DFT results

Si0.71875Ge0.21875Sn0.0625/Ge on Ge(001) was studied in HSE06 + spin-orbit coupling, where its conduction band offset ΔEc (positive if lower in Si₀.₇₁₈₇₅Ge₀.₂₁₈₇₅Sn₀.₀₆₂₅) equals 0.447 eV, its valence band offset ΔEv (positive if lower in Ge) equals -0.374 eV, its calculated Eg(Si₀.₇₁₈₇₅Ge₀.₂₁₈₇₅Sn₀.₀₆₂₅) equals 0.643 eV and its calculated Eg(Ge) equals 0.716 eV.
Within DFT (r2SCAN), a Nb₃Se₄/SiGe(110) Schottky contact is found to have an interfacial energy of 1.02 J/m².
Within r2SCAN+rVV10, rhombohedral AlF₃(0001) with a cubic HfW₂(111) overlayer is found to have a closest atomic contact across the interface of 2.05 Å and an interfacial dipole energy of -2.97 eV.
Within r2SCAN+rVV10 with HSE06 band edges, cubic HfN(100) deposited on β-ZrMo₂O₈(001) (remark: this method failed a lab check: a barrier's change between two metals on one substrate) is found to have an electron Schottky barrier of 0.44 eV and a hole Schottky barrier of 3.89 eV.
Within r2SCAN+rVV10, monoclinic V₂Se₉(110) with a PbFCl-type LaSF(001) overlayer is found to have an ideal work of separation (W_sep) of 0.35 J/m², a closest atomic contact across the interface of 2.99 Å and an interfacial dipole energy of 0.29 eV.
Within DFT (r2SCAN), a Hf₂Ga₃/diamond(100) Schottky contact is found to have an interfacial energy of 3.65 J/m².
cubic SrTiO₃(100) with an orthorhombic perovskite NaMgF₃(010) overlayer was studied in r2SCAN+rVV10, where its ideal work of separation (W_sep) equals 2.01 J/m², its closest atomic contact across the interface equals 1.98 Å and its interfacial dipole energy equals 0.89 eV.
cubic NiAl(110) with a B1 MgO(100) overlayer was studied in r2SCAN+rVV10 (remark: this method missed its lab check), where its film electronic permittivity (out-of-plane) equals 3.02.
cubic CdTe(100) with a cubic Fe(100) overlayer was studied in r2SCAN+rVV10, where its closest atomic contact across the interface equals 2.67 Å and its interfacial dipole energy equals -1.78 eV.
Within HSE06 + spin-orbit coupling, a CdTe₀.₀₆₂₅Se₀.₉₃₇₅/GaSb heterostructure grown on GaSb(110) is found to have a valence band offset ΔEv (positive if lower in GaSb) of -1.360 eV, a calculated Eg(CdSe₀.₉₃₇₅Te₀.₀₆₂₅) of 1.303 eV and a calculated Eg(GaSb) of 0.593 eV.
Within hybrid DFT (HSE06), oxygen at an interfacial interstitial position in the Sc₃Si₅(112̄0)/Si(001) contact (1.12×10¹⁴/cm²) (remark: another sort of site lies lower; this method puts another site lower; an idealized interface; the same calculation in r2SCAN failed its lab check) is found to have a Schottky barrier height for electrons, φBn of 0.12 eV and a p-type SBH of 1.03 eV.
Within r2SCAN with HSE06 band edges, a Nb₄N₅/AlN(0001̄) Schottky contact (remark: this method failed its lab check) is found to have an electron Schottky barrier of 0.59 eV and a hole Schottky barrier of 5.02 eV.
Within r2SCAN+rVV10 with HSE06 band edges, the orthorhombic Sr₂Nb₂O₇(010)/cubic K₂PdCl₆(110) heterojunction is found to have a valence band offset ΔEv (positive if lower in K₂PdCl₆) of 1.15 eV and a conduction band offset ΔEc (positive if lower in K₂PdCl₆) of 3.06 eV.
Within r2SCAN+rVV10, the BiTeCl/WSe₂ vdW heterojunction (remark: unreliable, as it has next to no gap) is found to have an Eb of 12.39 meV/Å², an interlayer distance d of 3.401 Å and an interface dipole potential step of 0.052 eV.
NiSi(100)/Si(111) junction with Zr replacing Ni at the interface (0.65×10¹⁴/cm²) was studied in DFT (r2SCAN) (remark: another sort of site lies lower; the contact is strongly strained; an idealized interface; this method failed its lab check), where its interface segregation energy with respect to a bulk-like site in NiSi equals -1.23 eV.
Within r2SCAN with HSE06 band edges, an Y₃Si₅/AlN(0001) Schottky contact (remark: this method failed its lab check) is found to have an electron Schottky barrier of 2.64 eV and a hole Schottky barrier of 2.97 eV.
Within r2SCAN+rVV10, Zn(0001) on HfSiO4(100) (zircon structure) is found to have an equilibrium interfacial distance d0 of 2.45 Å.
cubic ScAs(100) with a fcc Co(100) overlayer was studied in r2SCAN+rVV10, where its ideal work of separation (W_sep) equals 2.28 J/m², its closest atomic contact across the interface equals 2.45 Å and its contact potential Vc equals 0.16 eV.
Within r2SCAN+rVV10 with dielectric-dependent hybrid r2SCAN band edges, Fd-3m Ge(110) on I-42d CuGaSe2(110) is found to have a valence band offset ΔEv (positive if lower in CuGaSe₂) of 0.83 eV. Measurements on the interface of Ge with CuGaSe2 find a valence band offset of 0.62 eV (in size, amorphous Ge on fractured CuGaSe2, staggered gaps, photoemission).
Within r2SCAN+rVV10, cubic CoAl₂O₄(100) with a tetragonal MnGa(001) overlayer (remark: this method failed a lab check: work of separation) is found to have an ideal work of separation (W_sep) of 2.60 J/m².
Within r2SCAN+rVV10, matlockite-type BaHCl(001) with a CsCl-type TbMg(100) overlayer is found to have a closest atomic contact across the interface of 2.83 Å and an interfacial dipole energy of 0.51 eV.
Within HSE06 + spin-orbit coupling, an Al₀.₀₆₂₅Ga₀.₉₃₇₅As₀.₀₆₂₅Sb₀.₉₃₇₅/InSb₀.₃₁₂₅P₀.₆₈₇₅ heterostructure grown on GaSb(001) is found to have a valence band offset ΔEv (positive if lower in InSb0.3125P0.6875) of 0.386 eV and a calculated Eg(Al₀.₀₆₂₅Ga₀.₉₃₇₅As₀.₀₆₂₅Sb₀.₉₃₇₅) of 0.563 eV.
P-3m1 MgBe2N2(0001) on P63/mmc WSe2(0001) was studied in r2SCAN+rVV10, where its ideal work of separation (W_sep) equals 0.40 J/m², its closest atomic contact across the interface equals 3.12 Å and its interfacial dipole energy equals 0.00 eV.
Pnma MoO3(100) on Fm-3m HfO2(110) was studied in r2SCAN+rVV10, where its ideal work of separation (W_sep) equals 0.77 J/m², its closest atomic contact across the interface equals 2.21 Å and its interfacial dipole energy equals 1.05 eV.
Within r2SCAN+rVV10, tetragonal BaO₂(001) with a cubic ScPt₃(100) overlayer (remark: this method failed a lab check: work of separation) is found to have an ideal work of separation (W_sep) of 4.01 J/m².
zircon-type ZrSiO₄(110) with a tetragonal MnF₂(101) overlayer was studied in r2SCAN+rVV10, where its ideal work of separation (W_sep) equals 1.40 J/m², its closest atomic contact across the interface equals 1.97 Å and its interfacial dipole energy equals -1.33 eV.
the antifluorite Na₂O(110)/mullite-type Bi₂Al₄O₉(010) heterojunction was studied in r2SCAN+rVV10 with HSE06 band edges, where its valence band offset ΔEv (positive if lower in Bi₂Al₄O₉) equals 0.58 eV and its conduction band offset ΔEc (positive if lower in Bi₂Al₄O₉) equals 0.31 eV.
Within r2SCAN+rVV10, hexagonal K₃Bi(0001) with a SiC(111)B [F4̄3m] overlayer is found to have an ideal work of separation (W_sep) of 1.71 J/m², a closest atomic contact across the interface of 2.61 Å and an interfacial dipole energy of 3.22 eV.
Within HSE06 + spin-orbit coupling, an Al₀.₉₃₇₅Ga₀.₀₆₂₅P₀.₀₆₂₅Sb₀.₉₃₇₅/MgS₀.₄₃₇₅Se₀.₀₆₂₅Te₀.₅ heterostructure grown on AlSb(110) is found to have a valence band offset ΔEv (positive if lower in MgS₀.₄₃₇₅Se₀.₀₆₂₅Te₀.₅) of 1.440 eV, a calculated Eg(Al₀.₉₃₇₅Ga₀.₀₆₂₅P₀.₀₆₂₅Sb₀.₉₃₇₅) of 1.458 eV and a calculated Eg(MgS₀.₄₃₇₅Se₀.₀₆₂₅Te₀.₅) of 2.649 eV.
tetragonal CdGeAs₂(110) with a tetragonal AlInAs₂(112) [zincblende (110)] overlayer, coincidence cell 3 was studied in r2SCAN+rVV10, where its ideal work of adhesion equals 1.46 J/m², its minimum atom–atom separation across the interface equals 2.43 Å and its dipole at the interface equals -0.01 eV.
Within r2SCAN with HSE06 band edges, a HfGe/CdTe(001) Schottky contact (remark: this method failed its lab check) is found to have an electron Schottky barrier of 0.64 eV and a hole Schottky barrier of 0.61 eV.
cubic PbSe(111) with an orthorhombic Cu₃Ge(100) overlayer was studied in r2SCAN+rVV10, where its closest atomic contact across the interface equals 2.73 Å and its interfacial dipole energy equals 0.75 eV.